We ran r2SCAN meta-GGA on Mg4NiPd3 [R-3m] (remark: elastically unstable) and found that its elastic stiffness constant C11 is 165 GPa, its elastic stiffness constant C12 is 81.9 GPa, its elastic stiffness constant C13 is 59.8 GPa, its elastic stiffness constant C33 is 187 GPa, its elastic stiffness constant C44 is 16.8 GPa and its elastic stiffness constant C14 is -33.5 GPa.

We ran r2SCAN+U on V4O9 [C2/m] and found that its mean atoms-in-molecules (AIM) basin volume for V is 7.6 Å³ and its mean atoms-in-molecules (AIM) basin volume for O is 15.8 Å³.

We ran r2SCAN meta-GGA on Na3Er2BiS6 [C2/m] (remark: 4f levels left out) and found that its ΔE_hull is 0.0 meV/atom, its mass density is 4.90 g/cm3 and its formation energy with SOC is -1.699 eV/atom.

We ran r2SCAN meta-GGA on NaCa4F10 [C2/m] and found that its ΔEf is -3.8 eV/atom.

When Mg7Ag2 [P-3m1] is calculated with r2SCAN meta-GGA, the mean atoms-in-molecules (AIM) basin volume for Mg is 11.6 Å³ and the mean atoms-in-molecules (AIM) basin volume for Ag is 44.7 Å³.

We ran r2SCAN+U on FrMnAtO6 [P312] and found that its total magnetic moment per atom is 0.0 μB/atom.

We ran r2SCAN meta-GGA on B20 ruthenium monosilicide and found that its linear pressure coefficient of Eg is 2.0 meV/GPa, its calculated change in band gap per unit volumetric strain is -0.45 eV, its calculated direct-gap volume deformation potential aV is -0.31 eV and its modulus of hydrostatic compression is 222 GPa.

When Ba4SrInGa5 [P-6m2] is calculated with r2SCAN meta-GGA, the avg. Bader charge (Ba) is 1.07 e, the avg. Bader charge (Sr) is 1.26 e, the avg. Bader charge (In) is -2.30 e and the avg. Bader charge (Ga) is -0.65 e.

We ran r2SCAN meta-GGA on BaLa2Ag [P4mm] and found that its total magnetic moment per atom is 0.3 μB/atom.

We ran r2SCAN meta-GGA on Rb2SrZn2O4 [C2/m] and found that its VB1–VB2 splitting is 0.02 eV.

We ran r2SCAN meta-GGA on Hf [P63/mmc] and found that its compression modulus is 110 GPa. In the lab, Hf (hexagonal, P63/mmc) shows a bulk modulus of 110 GPa.

We ran r2SCAN meta-GGA on La2MoO6 [I4_1/acd] and found that its principal component of the electric field gradient at the lanthanum site is 6.25 ×10²¹ V/m², its quadrupole asymmetry parameter for lanthanum is 0.44, its magnitude of the La quadrupole coupling constant is 31.2 MHz, its highest nuclear quadrupole resonance frequency of lanthanum is 6.54 MHz, its principal component of the electric field gradient at the molybdenum site is -10.3 ×10²¹ V/m² and its quadrupole asymmetry parameter for molybdenum is 0.00.

When Na2TlLaI6 [R3] is calculated with r2SCAN+rVV10, the principal component of the electric field gradient at the thallium site is 3.42 ×10²¹ V/m², the quadrupole asymmetry parameter for thallium is 0.00, the principal component of the electric field gradient at the lanthanum site is 0.047 ×10²¹ V/m², the quadrupole asymmetry parameter for lanthanum is 0.00, the magnitude of the La quadrupole coupling constant is 0.233 MHz and the highest nuclear quadrupole resonance frequency of lanthanum is 0.050 MHz.

When Li2CeTeO6 [R-3] is calculated with r2SCAN meta-GGA, the principal component of the electric field gradient at the tellurium site is 0.55 ×10²¹ V/m², the quadrupole asymmetry parameter for tellurium is 0.00, the principal component of the electric field gradient at the oxygen site is 10.6 ×10²¹ V/m², the quadrupole asymmetry parameter for oxygen is 0.12, the magnitude of the O quadrupole coupling constant is 6.57 MHz and the highest nuclear quadrupole resonance frequency of oxygen is 1.97 MHz.

When ZrCo3Ge2 [C2/m] is calculated with r2SCAN meta-GGA, the mean atoms-in-molecules (AIM) basin volume for Zr is 14.1 Å³, the mean atoms-in-molecules (AIM) basin volume for Co is 12.6 Å³ and the mean atoms-in-molecules (AIM) basin volume for Ge is 15.6 Å³.

We ran r2SCAN+rVV10 on UBr2F [R3m] and found that its V/N is 26 A^3/atom.